First-principles data

- cubic InCuNiTi (space group F-43m, cubic), (111) surface, In termination above Ni and, on the other side, Cu termination above Ti: r2SCAN meta-GGA average surface formation energy 1.84 J m-2, isotropic part of the mean tensile surface stress 2.7 N/m
- ZnY2Se4 spinel, (100) surface, half a layer of Zn termination above Y2Se4: r2SCAN+rVV10 average surface formation energy 0.64 J m-2, filled surface-state position with respect to the VB maximum 0.32 eV, isotropic part of the mean tensile surface stress -0.1 N/m
- zinc-blende CoN, (331) surface, Co termination above N and, on the other side, N termination above Co: r2SCAN meta-GGA average surface formation energy 1.52 J m-2, isotropic part of the mean tensile surface stress 1.6 N/m
- tetragonal InNi2Zr2Sb (space group I-42d, tetragonal), (112) surface, 2 Zr termination above 2 Ni and, on the other side, InSb termination above 2 Ni: r2SCAN meta-GGA average surface formation energy 1.79 J m-2, isotropic part of the mean tensile surface stress 1.1 N/m
- Ti6NbZn5 (space group Cmmm), (021) surface, ending in Zn over Ti and Zn and, on the other side, ending in Ti over Zn, Ti and Zn: r2SCAN meta-GGA average surface formation energy 1.97 J m-2, isotropic part of the mean tensile surface stress 0.4 N/m
- CoBe5 (space group F-43m), (111) surface, ending in Be over Be and Co and, on the other side, ending in 3 Be over Co: r2SCAN meta-GGA average surface formation energy 2.30 J m-2, isotropic part of the mean tensile surface stress -0.1 N/m
- langasite-type HfGa5La3O14, (10-10) surface, Ga termination above O and, on the other side, O termination above GaO: r2SCAN meta-GGA average surface formation energy 1.29 J m-2, filled surface-state position with respect to the VB maximum 0.96 eV, isotropic part of the mean tensile surface stress -1.5 N/m
- tetragonal In3AgAs2Se2 (space group P-4m2, tetragonal), (101) surface, As termination above In, As and In and, on the other side, Ag termination above Se: r2SCAN+rVV10 average surface formation energy 0.76 J m-2, isotropic part of the mean tensile surface stress 0.4 N/m
- orthorhombic Ge2Te2S (space group Cmc2_1, orthorhombic), (001) surface, TeS termination above Ge and, on the other side, Te termination above Ge: r2SCAN+rVV10 average surface formation energy 0.43 J m-2, isotropic part of the mean tensile surface stress -0.1 N/m
- trigonal Ga2Au2AgCa (space group P-3m1, trigonal), (0001) surface, AuGa termination above Ag and, on the other side, Ca termination above AuGa: r2SCAN meta-GGA average surface formation energy 0.92 J m-2, isotropic part of the mean tensile surface stress 0.1 N/m
- tetragonal ordered CdGe0.5Si0.5As2 (space group I-4, tetragonal), (001) surface, half a layer of As termination above CdSi and, on the other side, half a layer of As termination above CdGe: r2SCAN+rVV10 average surface formation energy 0.92 J m-2, isotropic part of the mean tensile surface stress 1.2 N/m
- hexagonal PdCa2Ge3 (space group P6/mmm, hexagonal), (11-20) surface, half a layer of CaGe2 termination above CaPdGe: r2SCAN meta-GGA average surface formation energy 1.23 J m-2, isotropic part of the mean tensile surface stress 0.9 N/m
- orthorhombic SnSrO3 (space group Imma, orthorhombic), (011) surface, O termination above Sn and, on the other side, Sr termination above 2 O: r2SCAN meta-GGA average surface formation energy 1.80 J m-2, filled surface-state position with respect to the VB maximum 0.83 eV, isotropic part of the mean tensile surface stress -0.1 N/m
- tetragonal CoMnLaSi2 (space group I-4m2, tetragonal), (001) surface, La termination above Si and, on the other side, Si termination above MnCo: r2SCAN meta-GGA average surface formation energy 1.53 J m-2, isotropic part of the mean tensile surface stress 0.8 N/m
- trigonal CuLuS2 (space group P3m1, trigonal), (10-13) surface, half a layer of Cu termination above S: r2SCAN meta-GGA average surface formation energy 0.66 J m-2, isotropic part of the mean tensile surface stress 0.4 N/m
- orthorhombic Ta2P (space group Pnnm, orthorhombic), (110) surface, Ta termination above Ta and, on the other side, Ta termination above Ta and P: r2SCAN meta-GGA average surface formation energy 2.57 J m-2, isotropic part of the mean tensile surface stress 2.1 N/m
- HoCo3Cu2 (space group P6/mmm), (10-10) surface, ending in Cu over 2 Co and, on the other side, ending in HoCo over Cu: r2SCAN meta-GGA average surface formation energy 1.84 J m-2, isotropic part of the mean tensile surface stress 1.1 N/m
- Ti5O9 (space group P-1), (010) surface, ending in Ti over O and, on the other side, ending in O over TiO2: r2SCAN meta-GGA average surface formation energy 1.21 J m-2, isotropic part of the mean tensile surface stress 0.2 N/m
- rhombohedral Cr8Mn3AgS16 (space group R3m, rhombohedral), (0001) surface, Cr termination above Ag and, on the other side, Mn termination above 3 S and S: r2SCAN meta-GGA average surface formation energy 0.91 J m-2, isotropic part of the mean tensile surface stress 0.0 N/m
- Nb10Si7 (space group P-31m), (0001) surface, ending in Nb2Si over 3 Si and, on the other side, ending in 3 Si over 3 Nb: r2SCAN meta-GGA average surface formation energy 2.23 J m-2, isotropic part of the mean tensile surface stress 3.2 N/m
- cubic HgEu (space group Pm-3m, cubic), (100) surface, Hg termination above Eu and, on the other side, Eu termination above Hg: r2SCAN meta-GGA average surface formation energy 0.86 J m-2, isotropic part of the mean tensile surface stress 0.2 N/m
- orthorhombic AlCuTeSe (space group I2_12_12_1, orthorhombic), (101) surface, Se termination above Al and, on the other side, Cu termination above Te: r2SCAN meta-GGA average surface formation energy 0.37 J m-2, isotropic part of the mean tensile surface stress 0.2 N/m
- tetragonal Ga5Co4Mn (space group P4/mmm, tetragonal), (001) surface, Mn termination above Ga and, on the other side, Ga termination above Co, Ga, Co, Ga, Co, Ga and Co: r2SCAN meta-GGA average surface formation energy 1.59 J m-2, isotropic part of the mean tensile surface stress 1.3 N/m
- Ta6Co16Si7 (space group Fm-3m), (111) surface, ending in 3 Si over Co and, on the other side, ending in Co over 3 Co: r2SCAN meta-GGA average surface formation energy 2.77 J m-2, isotropic part of the mean tensile surface stress 2.3 N/m